DFT results

| compound | symmetry | case | theory | remark | result |
|---|---|---|---|---|---|
| Fe-Ni-Pd compound Fe₃Ni₃Pd₂ | Cmmm | - | PET-OMat-S (machine-learned potential) | - | polycrystalline transverse sound velocity 2.918 km s⁻¹; elastic-constant Debye temperature T_D 418.5 K |
| S₆Sn₂Te | P-31m | two-dimensional (2D) nanosheet, 1-layer-thick film | revTPSS | - | EA 4.9 eV |
| Ni₃Zn₂B (nickel zinc boride) | C2/m | - | r2SCAN+SOC | - | DOS near E_F (about ±0.4 eV) 0.394 states/eV per atom |
| alpha-cristobalite germanium(IV) oxide(101) | P4₁2₁2 | slab thickness = 12.3 Å | optB86b-vdW | - | EA 5.2 eV |
| MgRuCo₂C (magnesium ruthenium cobalt carbide) | P4/mmm | neutral point defect V(Mg), 30 atoms/cell | PBEsol+DMFT | - | maximum PM-phase persistent d-shell moment 0.686 Bohr magnetons; maximum short-time (τ = 0) d-shell moment 1.529 Bohr magnetons |
| Li2SnF6 | P42/mnm | (001) surface, 4.6 Å film | r²SCAN | - | E_vac − E_VBM 9.2 eV |
| Cs₃K₂AuAs₂ (cesium potassium gold arsenide) | R-3m | neutral point defect Arᵢ, 32-atom supercell, referenced to the pure elements | PET-MAD-S 1.6 (machine-learned potential) | - | E_form 1.6 eV |
| MgZrTiO5 | Cm | neutral Ti-on-Zr antisite (site 1 of 2), 48-atom cell, from the pure elements | r²SCAN | - | E_form 0.7 eV |
| V-Fe compound V₆Fe₇ | R-3m | (10-11)-oriented surface, slab thickness = 11.8 Å | SOGGA | doubtful | calculated energy gap 0.0 eV |
| TiVMo2Pd2 | Imma | - | LDA | doubtful: it includes the strain energy of another functional's geometry | formation energy -0.3 eV atom⁻¹ |
| ordered Hg₀.₂₅Zn₀.₇₅Se₀.₂₅Te₀.₇₅ | Amm2 | neutral point defect V(Zn) (next to 2 Se and 2 Te), 32-atom supercell, referenced to the pure elements | HSE06 | doubtful: it includes the strain energy of another functional's geometry | E_form 2.6 eV |
| BaCuCrAs₂ (barium copper chromium arsenide) | I-4m2 | (100)-oriented surface, slab thickness = 6.1 Å | HSE06 | doubtful: it includes the strain energy of another functional's geometry | γ_surf 1.0 J m-2 |
| ordered Sn₀.₅Ge₀.₅Se₀.₅Te₀.₅ | Cc | - | HISS | - | calculated energy gap 0.4 eV |
| indium(II) telluride | - | neutral point defect V(In) in a sheet, supercell of 36 atoms, under indium-rich conditions | LDA | doubtful: it includes the strain energy of another functional's geometry | E_form 1.5 eV |
| AgC₂N₂Na | R-3m | point defect Hg(Ag), substitution level 1/4 | r²SCAN | doubtful: the moment doesn't fit the electron count, so bands are partly filled on this k-mesh | total magnetic moment per cell 0.555 Bohr magnetons; highest spin moment of any atom 0.020 Bohr magnetons |
| Ni-Cu-In compound Ni₆CuIn₅ | P-6m2 | point defect Cd(In) (site 2 of 4), substitution level 1/15 | BEEF-vdW | - | DOS near E_F (about ±0.4 eV) 0.632 states/eV per atom |
| O₆Si₂Zr | C2/c | - | HSE06 | - | calculated energy gap 6.9 eV |
| Ba₃Au₂Ge₄ (barium gold germanide) | C2/m | - | PET-OMat-S (machine-learned potential) | - | mean atomic volume 29 Å³/atom |
| Cu6Ru6NbIr3 | P3m1 | - | r²SCAN | - | mean atomic volume 13 Å³/atom |
| Hf3TiBi2P2 | P3m1 | (11-20) surface, 5.6 Å film | PBEsol | - | γ_surf 1.6 J m-2 |
| KLi2SbSe4 | I-42m | Bi substituting for Se, 1 in 16 | HSE06 | - | calculated largest gap near E_F 1.324 eV; calculated energy separation between the highest filled and lowest empty states 0.000 eV |
| Co-Fe-Ni compound Co₂FeNi | Pmm2 | - | PBEsol | - | mass per unit volume 9.160 g cm⁻³; nearest-neighbor distance averaged over all atoms 2.453 Å; average distance from Ni to its 12 nearest neighbors 2.460 Å; average distance from Fe to its 12 nearest neighbors 2.462 Å |
| Sr-Hf-Pd compound SrHfPd₂ | P4/mmm | (110)-oriented surface, slab thickness = 4.8 Å | PBEsol | - | workfunction 3.0 eV |
| Ti₂W₂C₃ (titanium tungsten carbide) | C2/m | (001)-oriented surface, slab thickness = 10.3 Å | r²SCAN | - | DOS near E_F (about ±0.2 eV) 0.440 states/eV per atom |